First-principles data

Calculations on Cd3Hg2S2Te3 [Cm, monoclinic] (+3% isotropic strain within the (001) plane) with DFT-LDA yield an E(ε) − E(0) of 7.575 meV/atom and a direction-averaged in-plane stress σip (positive for tension) of 1.359 GPa.
Calculations on Ga3AlN4 [P-43m] (+2% biaxial strain in the (110) plane) with GFN1-xTB (tight binding) yield an E(ε) − E(0) of 6.118 meV/atom and a direction-averaged in-plane stress σip (positive for tension) of 3.707 GPa.
Calculations on SnGeSeTe [Amm2, orthorhombic] (-2.25% isotropic strain within the (001) plane) with GGA-PBEsol yield an E(ε) − E(0) of 14.35 meV/atom and a direction-averaged in-plane stress σip (positive for tension) of -4.020 GPa.
Calculations on PbAl2ZrO6 (lead aluminum zirconium oxide) [Imm2, orthorhombic] (-1.5% isotropic strain within the (010) plane) with SevenNet-l3i5 (machine-learned potential) yield an E(ε) − E(0) of 4.212 meV/atom and a direction-averaged in-plane stress σip (positive for tension) of -4.199 GPa.
With DFT-LDA, we obtain for ScGaAlInO6 [R3] (-0.75% uniaxial strain along [0001]) an E(ε) − E(0) of 0.445 meV/atom and a uniaxial stress (+ tensile, − compressive) of -1.767 GPa.
Calculations on In3AlNSb3 [Pmm2, orthorhombic] (-0.5% isotropic strain within the (001) plane) with PET-OMat-S (machine-learned potential) yield an E(ε) − E(0) of 0.278 meV/atom and a direction-averaged in-plane stress σip (positive for tension) of -0.309 GPa.
Calculations on SnPtS3Se [P3m1] (+0.8% biaxial strain in the (0001) plane) with PBE+D3(BJ) yield an E(ε) − E(0) of 1.313 meV/atom and a direction-averaged in-plane stress σip (positive for tension) of 1.353 GPa.
With PET-OMat-S (machine-learned potential), we obtain for ScAlO3 (scandium aluminum oxide) [C2/m, monoclinic] (+1.5% isotropic strain within the (001) plane) an E(ε) − E(0) of 4.719 meV/atom and a direction-averaged in-plane stress σip (positive for tension) of 4.581 GPa.
Calculations on Ni2GeSi [Pmc21] (+1% uniaxial strain along [001]) with GGA-PBE (remark: doubtful) yield an E(ε) − E(0) of 0.646 meV/atom.
Calculations on Bi2RuFeO6 (bismuth ruthenium iron oxide) [R3, rhombohedral] (uniaxial [0001] strain of +1.5%) with SevenNet-l3i5 (machine-learned potential) yield an E(ε) − E(0) of 0.566 meV/atom and a uniaxial stress (+ tensile, − compressive) of 0.951 GPa.
Calculations on α-CsSnI3 [Pm-3m] (+1% uniaxial strain along [001]) with GGA-PBEsol yield an E(ε) − E(0) of 0.573 meV/atom and a uniaxial stress (+ tensile, − compressive) of 0.418 GPa.
With PET-OMat-S (machine-learned potential), we obtain for a sheet of PtSSe (+1% biaxial strain in its plane) an E(ε) − E(0) of 2.164 meV/atom and an average in-plane stress (tensile positive) of 0.869 N/m.
Calculations on In2Ga4ScAlSe12 [P1, triclinic] (-0.75% isotropic strain within the (010) plane) with GGA-PBE (remark: doubtful: it includes the strain energy of another functional's geometry) yield an E(ε) − E(0) of 2.504 meV/atom.
Calculations on a sheet of HfTiSe4 (hafnium titanium selenide) (uniaxial strain of +1% parallel to the shortest primitive vector) with DFT-LDA yield an E(ε) − E(0) of 0.844 meV/atom and a uniaxial stress (tension positive) of 0.718 N/m.
With GGA-PBE, we obtain for zinc-blende SiGe [F-43m, cubic] (+1% (001) biaxial strain, out-of-plane dimension fixed) an E(ε) − E(0) of 2.358 meV/atom and a direction-averaged in-plane stress σip (positive for tension) of 1.678 GPa.
With GFN1-xTB (tight binding), we obtain for Al3GaAs4 [P-43m] (+1.5% biaxial strain in the (111) plane) an E(ε) − E(0) of 3.786 meV/atom and a direction-averaged in-plane stress σip (positive for tension) of 1.758 GPa.
Calculations on HfCoNiSi2 [I-4m2] (-2.4% biaxial strain in the (001) plane) with PET-MAD-S 1.6 (machine-learned potential) yield an E(ε) − E(0) of 13.35 meV/atom and a direction-averaged in-plane stress σip (positive for tension) of -7.060 GPa.
With PBE+D3, we obtain for zinc-blende InAs (applied [001]–[110] shear of +3.6%) an E(ε) − E(0) of 3.826 meV/atom and a τ_shear of 1.193 GPa.
Calculations on Mg3ZnSn2O8 (magnesium zinc tin oxide) [R-3m, rhombohedral] (under uniaxial strain of +1.6% in the [0001] direction, other dimensions fixed) with GGA-PBEsol yield an E(ε) − E(0) of 2.203 meV/atom and a uniaxial stress (+ tensile, − compressive) of 4.286 GPa.
With DFT-LDA, we obtain for diamond (C) (-2% isotropic strain within the (001) plane) an E(ε) − E(0) of 16.93 meV/atom and a direction-averaged in-plane stress σip (positive for tension) of -25.21 GPa.
Calculations on Co4GeSi3 [R3, rhombohedral] (applied [0001]–[11-20] shear of +3.6%) with rev-vdW-DF2 yield an E(ε) − E(0) of 4.492 meV/atom and a τ_shear of 3.531 GPa.
Calculations on Ba2ZrTiO6 [Fm-3m] (+2% biaxial strain in the (001) plane, other dimensions held) with PET-OMat-S (machine-learned potential) yield an E(ε) − E(0) of 12.27 meV/atom and a direction-averaged in-plane stress σip (positive for tension) of 6.581 GPa.
With GGA-PBE, we obtain for ZrHfO4 (zirconium hafnium oxide) [P-4m2, tetragonal] (uniaxial [110] strain of +2.4%) an E(ε) − E(0) of 7.861 meV/atom and a uniaxial stress (+ tensile, − compressive) of 9.510 GPa.
Calculations on In4N3Cl3 [Cm, monoclinic] (-0.5% isotropic strain within the (001) plane) with GGA-PBE yield an E(ε) − E(0) of 0.225 meV/atom and a direction-averaged in-plane stress σip (positive for tension) of -0.329 GPa.